Simulation summary

Sr2MgRh2 in P4/mbm by r²SCAN → unscreened plasma energy of free electrons 2.33 eV, least unscreened plasma energy over polarisations 1.90 eV, lowest plasmon 7.12 eV, plasmonic quality −ε1/ε2 at 633 nm 0.01, sunlight absorbed by an opaque piece 48 %, daylight through a 10 nm film 30 %
Pd1 Ru1 Sc1 Zr1 in F-43m by r²SCAN → states at the Fermi level 0.69 per eV per atom
Bi2 Mg1 O4 in P42/mbc by HSE06 → calculated least direct gap 3.40 eV, calculated band gap with spin-orbit coupling 3.26 eV, calculated least direct gap with spin-orbit coupling 3.26 eV
Ag3 Cu1 I4 in I-42m by r2SCAN+rVV10 → distance to the next valence band 0.00 eV
Cr1 O6 W1 Y1 in P-31c by r2SCAN+U shifted to the HSE06 gap → onset of direct absorption at 1 per μm 3.92 eV, calculated onset above band gap 0.20 eV, onset of direct absorption at 10 per μm 4.07 eV, direct absorption at 589 nm 0.00 per μm, efficiency of an ideal solar cell 0.5 μm thick by direct absorption 0.1 %
Al1 Gd1 in Pbcm by r²SCAN → elastic constant (C44) 37.7 GPa, elastic constant (C55) 36.3 GPa, elastic constant (C66) 44.5 GPa
Tl2TcBr2Cl4 in I4/mmm by r2SCAN+rVV10 shifted to the HSE06 gap → refractive index at 589 nm (across c) 2.30, refractive index at 589 nm (along c) 2.37
Cu1 Ge2 Mn1 Y1 in I-4m2 by r²SCAN → mean Bader charge (Y) 1.70 e, mean Bader charge (Mn) 0.48 e, mean Bader charge (Cu) -0.22 e, mean Bader charge (Ge) -0.98 e
PtSiS in Pca21 by r²SCAN → electron mass (along c) 0.25 m_e, electron mass (along a) 0.27 m_e, electron mass (along b) 0.42 m_e
BaMg3Zn in P21/m by r²SCAN → mean Bader basin volume (Ba) 31.3 Å³, mean Bader basin volume (Mg) 21.7 Å³, mean Bader basin volume (Zn) 44.8 Å³
Ge1 S2 Y3 in P-3m1 by r²SCAN → states at the Fermi level 0.29 per eV per atom
Cr2 Ir1 Mn1 N1 in Pmm2 by r²SCAN → mean Bader charge (Cr) 1.09 e, mean Bader charge (Mn) 0.98 e, mean Bader charge (Ir) -1.52 e, mean Bader charge (N) -1.64 e